| formula | case | method | remark | result |
|---|---|---|---|---|
| inward diffusion of C at the Al-terminated Al3Ta(110) surface | 1.4 C atoms/nm², from its most stable site on the surface to that up to 2.15 Å deep | rev-vdW-DF2 + harmonic transition-state theory | not checked against measurements | log₁₀(k/s⁻¹) at 200 °C 2.0; log₁₀(k/s⁻¹) at 300 °C 4.0; log₁₀(k/s⁻¹) at 400 °C 5.3 |
| outward migration of N at the Si-terminated (021) surface of C49-TiSi₂ | axes a < c < b, the most weakly bound atom of an adsorbed layer of 4.9 N atoms/nm² (4 per cell), with the others left on the surface, from its most stable site 2.37 to 4.73 Å deep to that up to 2.37 Å deep | rev-vdW-DF2 + harmonic transition-state theory | not checked against measurements; the real surface would probably be partly covered by its own adatoms; a lower minimum on the inner side makes the barrier from there higher | log₁₀(k/s⁻¹) at 200 °C -2.2; log₁₀(k/s⁻¹) at 300 °C 0.5; log₁₀(k/s⁻¹) at 400 °C 2.4 |
| borophosphosilicate glass with three B and two P to 14 Si (modelled as Si28B6P4O75) | reaction Si-O + CH3OH → Si-OCH3 + H-O of one molecule with one Si-O bond, at one 1.66 Å bond picked for a low transition state, with the attacked Si bonded to 4 O, and the leaving O to 1 P and 1 Si at an angle of 123° to the bond | transition-state theory on r2SCAN+rVV10 | not checked against measurements; the glass is a bond-switching model; other bonds change too; may be several orders of magnitude too high; rough, as the saddle's unstable mode wasn't resolved; a higher saddle may lie on the way; no tunnelling or back reaction | log10(k/s⁻¹) at 25 °C, with the molecule already next to the bond 1.4 |
| glassy La₂Si₂O₇ | reaction Si-O + HF → Si-F + H-O of one molecule with one Si-O bond, one typical scissile bond of 1.61 Å, first coordination shell of the attacked Si: 4 O, of the leaving O: 1 Si, 3 La at 94°, 96° and 145° from the bond | transition-state theory on r2SCAN+rVV10 | not checked against measurements; a learned potential made the glass; other bonds change too; the search is unsure in glasses with a metal; includes the molecule's move from another atom, where it may react more easily; rough, as the saddle's unstable mode wasn't resolved; the attacked bond doesn't fully break; no tunnelling or back reaction | log10(k/s⁻¹) at 400 °C, with the molecule already next to the bond 3.2; log10(k/s⁻¹) at 900 °C, with the molecule already next to the bond 7.1 |
| inward diffusion of Cl at the Si-terminated hexagonal MoSi₂(101̄1) surface | 1.4 Cl atoms per nm², from the lowest-energy adsorption site to the lowest-energy subsurface site at depth ≤ 2.15 Å | RPBE + harmonic transition-state theory on rescaled rev-vdW-DF2 geometries and vibrations | not checked against measurements; a lower route may have been missed; the saddle leads to a state with a displaced host atom | log₁₀(k/s⁻¹) at 200 °C -71.5; log₁₀(k/s⁻¹) at 300 °C -57.0; log₁₀(k/s⁻¹) at 400 °C -46.7 |
| outward O diffusion at Pd(111) | 10.1 O/nm² adlayer (6 per cell), initial state: weakest-bound atom at its most stable site up to 2.15 Å deep, final state: at its most stable surface site, others adsorbed throughout | rev-vdW-DF2 + harmonic transition-state theory | not checked against measurements; a host atom moved far off its site; metastable, as a structure with a displaced host atom lies lower; the highest saddle may be that of a move along the surface; rough, as the saddle is mainly a motion of other atoms; the saddle leads to a state with another adatom moved | log₁₀(k/s⁻¹) at 200 °C 5.4; log₁₀(k/s⁻¹) at 300 °C 6.8; log₁₀(k/s⁻¹) at 400 °C 7.8 |
| borosilicate glass (BSG) with 4 B atoms per 15 Si atoms (Si₃₀B₈O₇₂ cell) | reaction Si-O + HCl → Si-Cl + H-O of one molecule with one Si-O bond, attack on Si bonded to 4 O, cleaving one typical 1.62 Å bond to O that bridges 2 Si at 151° | transition-state theory on r2SCAN+rVV10 | not checked against measurements; the glass is a bond-switching model; may be several orders of magnitude too high; rough, as the saddle's unstable mode wasn't resolved; no tunnelling or back reaction | log10(k/s⁻¹) at 25 °C, with the molecule already next to the bond -22.7; log10 of the reaction rate per bond in s⁻¹ at 25 °C, in equilibrium with the gas at 1 bar -22.9 |
| amorphous SiOCN with 11 at.% H (Si₄₀O₄₀N₁₈C₁₀H₁₄ model) | reaction Si-N + CH3OH → Si-OCH3 + H-N of one molecule with one Si-N bond, a single 1.74 Å bond taken as typical, Si under attack has 2 Si–O and 2 Si–N bonds, leaving N bridges 3 Si with angles of 107° and 124° to the attacked bond | transition-state theory on r2SCAN+rVV10 | not checked against measurements; the glass is a bond-switching model; may be several orders of magnitude too high; no tunnelling or back reaction | log10(k/s⁻¹) at 25 °C, with the molecule already next to the bond -30.7; log10 of the reaction rate per bond in s⁻¹ at 25 °C, in equilibrium with the gas at 1 bar -30.7 |
| P migration toward the interior of iridium at its stepped (211) surface | 1.4 P atoms per nm², from the lowest-energy adsorption site to the lowest-energy subsurface site at depth ≤ 2.15 Å | RPBE + harmonic transition-state theory on rescaled rev-vdW-DF2 geometries and vibrations | not checked against measurements; the saddle leads to a state with a displaced host atom | log₁₀(k/s⁻¹) at 200 °C -15.5; log₁₀(k/s⁻¹) at 300 °C -10.6; log₁₀(k/s⁻¹) at 400 °C -7.2 |
| outward hopping of N atoms at the stepped (101̄5) facet of Ru | 1.0 N/nm², most stable site at 2.15–4.3 Å depth → most stable site at depth ≤ 2.15 Å | RPBE + harmonic transition-state theory on rescaled rev-vdW-DF2 geometries and vibrations | the same calculation in rev-vdW-DF2 missed its lab check | log₁₀(k/s⁻¹) at 200 °C 2.2; log₁₀(k/s⁻¹) at 300 °C 4.1; log₁₀(k/s⁻¹) at 400 °C 5.4 |
| silicon-rich hydrogenated amorphous silicon nitride (SiN:H) with 13% H (modelled as Si52N56H16) | reaction Si-N + HBr → Si-Br + H-N of one molecule with one Si-N bond, at one 1.74 Å bond picked for a low transition state and for a low product, with the attacked Si bonded to 2 N and 2 Si, and the leaving N to 1 H and 2 Si at angles of 113° and 138° to the bond | transition-state theory on r2SCAN+rVV10 | not checked against measurements; the glass is a bond-switching model; may be several orders of magnitude too high; the attacked bond doesn't fully break; no tunnelling or back reaction | log10(k/s⁻¹) at 25 °C, with the molecule already next to the bond 8.5; log10 of the reaction rate per bond in s⁻¹ at 25 °C, in equilibrium with the gas at 1 bar 6.3 |
| outward C diffusion at Mo(111) | 1.9 C/nm², most stable site at 2.15–4.3 Å depth → most stable site at depth ≤ 2.15 Å | RPBE + harmonic transition-state theory on rescaled rev-vdW-DF2 geometries and vibrations | the same calculation in rev-vdW-DF2 missed its lab check | log₁₀(k/s⁻¹) at 200 °C -3.7; log₁₀(k/s⁻¹) at 300 °C -0.8; log₁₀(k/s⁻¹) at 400 °C 1.3 |
| amorphous GeSe2 | reaction Ge-Se + HCl → Ge-Cl + H-Se of one molecule with one Ge-Se bond, at one 2.5 Å bond picked for a low transition state, with the attacked Ge bonded to 3 Se, and the leaving Se to 2 Ge at an angle of 93° to the bond | transition-state theory on r2SCAN+rVV10 | not checked against measurements; a learned potential made the glass; may be several orders of magnitude too high; no tunnelling or back reaction | log10(k/s⁻¹) at 25 °C, with the molecule already next to the bond 0.8; log10 of the reaction rate per bond in s⁻¹ at 25 °C, in equilibrium with the gas at 1 bar 0.6 |
| N migration toward the Si-terminated (011) face of IrSi from below | lattice parameters ordered b < a < c, most weakly bound atom from the N adlayer of 5.1 atoms nm⁻² (4 per cell), remaining adatoms untouched on the surface, moving from its lowest-energy site at 2.15–4.3 Å depth to its lowest-energy site at 0–2.15 Å depth | BEEF-vdW + harmonic transition-state theory on rescaled rev-vdW-DF2 geometries and vibrations | not checked against measurements; the layer reconstructs the surface, and other reconstructions may be lower; a whole plane shifted sideways, so it may depend on the slab's size | log₁₀(k/s⁻¹) at 200 °C -6.2; log₁₀(k/s⁻¹) at 300 °C -2.8; log₁₀(k/s⁻¹) at 400 °C -0.4 |
| inward F diffusion step at the NiSi(010) surface terminated by Ni and Si | cell axes with b < a < c, weakest-bound atom of 5.2 F/nm² adsorbed (3 per cell), the other adatoms kept on the surface, from the most stable site within the top 2.15 Å to the most stable site 2.15–4.3 Å below the surface | rev-vdW-DF2 + harmonic transition-state theory | not checked against measurements; a host atom moved far off its site; metastable, as a structure with a displaced host atom lies lower; a whole plane shifted sideways, so it may depend on the slab's size | log₁₀(k/s⁻¹) at 200 °C -1.0; log₁₀(k/s⁻¹) at 300 °C 1.4; log₁₀(k/s⁻¹) at 400 °C 3.0 |
| amorphous Zn2SiO4 | reaction Zn-O + H2 → Zn-H + H-O of one molecule with one Zn-O bond, at one 3.36 Å bond picked for a low transition state, with the attacked Zn bonded to 3 O, and the leaving O to 1 Si and 2 Zn at angles of 65°, 113° and 139° to the bond | transition-state theory on r2SCAN+rVV10 | not checked against measurements; a learned potential made the glass; other bonds change too; may be several orders of magnitude too high; the search is unsure in glasses with a metal; reducing the cations instead may be far more favourable; the attacked bond doesn't fully break; a higher saddle may lie on the way; no tunnelling or back reaction | log10(k/s⁻¹) at 25 °C, with the molecule already next to the bond 7.7 |
| glassy ZrO₂ | reaction Zr-O + H2S → Zr-SH + H-O of one molecule with one Zr-O bond, attack on Zr bonded to 6 O, cleaving one 1.96 Å bond to O that bridges 2 Zr at 146°, site chosen for low product energy | transition-state theory on r2SCAN+rVV10 | not checked against measurements; a learned potential made the glass; other bonds change too; may be several orders of magnitude too high; the search is unsure in glasses with a metal; no tunnelling or back reaction | log10(k/s⁻¹) at 25 °C, with the molecule already next to the bond 5.3; log10 of the reaction rate per bond in s⁻¹ at 25 °C, in equilibrium with the gas at 1 bar -19.1 |